Within MS2, CdCoO2 [#47] is found to have a DOS within ~0.4 eV of EF of 0.657 states/eV per atom and a largest on-site spin moment of 2.609 μ_B. Within AM05, Ta2NbN3 [#189] is found to have a DOS within ~0.4 eV of EF of 0.081 states/eV per atom. Si2CGe [P3m1] (-0.5% biaxial strain in the (0001) plane) was studied in DFT-PBEsol, where its DOS within ~0.4 eV of EF equals 0.209 states/eV per atom, its elastic strain energy equals 0.684 meV/atom and its mean in-plane stress (negative in compression) equals -0.951 GPa. TaWMo2Se8 [#25] (ε_biax = +1.2% in the (010) plane) was studied in GFN1-xTB (tight binding), where its DOS within ~0.4 eV of EF equals 0.309 states/eV per atom, its elastic strain energy equals 2.944 meV/atom and its mean in-plane stress (negative in compression) equals 2.030 GPa.